{"formula": "W on In's site near the interface of amorphous Al2O3 on amorphous In3GaZn2O8", "case": "6.5 Å into the amorphous In3GaZn2O8 from interface 1", "xc": "HSE06", "remark": "one site in one model; one charge is only metastable; the glass itself may hold the carrier; this method missed its lab check", "(+3/+2) charge transition level above the a-In₃GaZn₂O₈ VBM [eV]": 2.28}
{"formula": "O vacancy with added S near the amorphous HfO₂/amorphous In₃GaZn₂O₈ interface", "case": "0.5 Å into the amorphous In3GaZn2O8 from interface 1", "xc": "TASK", "remark": "one site in one model; one charge is only metastable; the glass itself may hold the carrier; the same calculation in HSE06 missed its lab check", "(+1/0) charge transition level above the a-In₃GaZn₂O₈ VBM [eV]": -0.35}